Computed values

[rev-vdW-DF2] a parallel bilayer of MoS2 sliding from AbA BcB to AbA CaC stacking, under a vertical pressure of 4 GPa, sites lettered from the bottom, anions in capitals (remark: not checked against measurements; sensitive to the choice of valence shells): shear domain wall energy (Frenkel-Kontorova model) = 1.487 eV/nm, tensile domain wall energy γDW from the Frenkel-Kontorova model = 2.403 eV/nm, tensile domain wall thickness in the FK model = 3.97 nm
[rev-vdW-DF2] an antiparallel bilayer of HfS2 sliding from AbC AcB to AbC BaC stacking, under a vertical pressure of 4 GPa, sites lettered from the bottom, anions in capitals (remark: not checked against measurements; sensitive to the choice of valence shells): shear domain wall energy (Frenkel-Kontorova model) = 1.102 eV/nm, tensile domain wall energy γDW from the Frenkel-Kontorova model = 1.713 eV/nm, tensile domain wall thickness in the FK model = 4.41 nm
[r2SCAN+rVV10] parallel-stacked bilayer WS2 along the AbA BcB → AbA CaC sliding path, anion sites in capitals, lowest plane first, at a biaxial strain of +2% (remark: not checked against measurements): shear domain wall energy (Frenkel-Kontorova model) = 0.926 eV/nm, tensile domain wall energy γDW from the Frenkel-Kontorova model = 1.488 eV/nm, tensile domain wall thickness in the FK model = 6.76 nm
[rev-vdW-DF2] stack of two identically oriented BN monolayers gliding from the Ab Bc to the Ab Ca arrangement, anion sites in capitals, lowest plane first, at a biaxial strain of +1% (remark: not checked against measurements; sensitive to the choice of valence shells): shear domain wall energy (Frenkel-Kontorova model) = 0.708 eV/nm, tensile domain wall energy γDW from the Frenkel-Kontorova model = 1.114 eV/nm, tensile domain wall thickness in the FK model = 10.75 nm
[r2SCAN+rVV10] parallel-stacked bilayer WSe2 along the AbA BcB → AbA CaC sliding path, vertical pressure Pz = 4 GPa, site labels in bottom-up order, uppercase anions (remark: not checked against measurements): shear domain wall energy (Frenkel-Kontorova model) = 1.453 eV/nm, tensile domain wall energy γDW from the Frenkel-Kontorova model = 2.292 eV/nm, tensile domain wall thickness in the FK model = 4.34 nm
[DFT-LDA] a bilayer of α-In2Se3 (fourfold side down) on α-In2Se3 (fourfold side up) sliding from AcBbA BcCaB to AcBbA CaAbC stacking, sites lettered from the bottom, anions in capitals (remark: not checked against measurements; a layer's own planes slip at some shifts, so it may keep its form only by symmetry): shear domain wall energy (Frenkel-Kontorova model) = 0.669 eV/nm, tensile domain wall energy γDW from the Frenkel-Kontorova model = 1.244 eV/nm, tensile domain wall thickness in the FK model = 6.15 nm
[r2SCAN+rVV10] bilayer PtS2 in antiparallel alignment as it slides from the AbC AcB to the AbC BaC configuration, anion sites in capitals, lowest plane first, at a biaxial strain of -2% (remark: not checked against measurements): shear domain wall energy (Frenkel-Kontorova model) = 0.852 eV/nm, tensile domain wall energy γDW from the Frenkel-Kontorova model = 1.455 eV/nm, tensile domain wall thickness in the FK model = 5.79 nm
[rev-vdW-DF2] a parallel bilayer of MoSe2 sliding from AbA BcB to AbA CaC stacking, at -4% biaxial strain, sites lettered from the bottom, anions in capitals (remark: not checked against measurements; sensitive to the choice of valence shells): shear domain wall energy (Frenkel-Kontorova model) = 0.978 eV/nm, tensile domain wall energy γDW from the Frenkel-Kontorova model = 1.546 eV/nm, tensile domain wall thickness in the FK model = 7.08 nm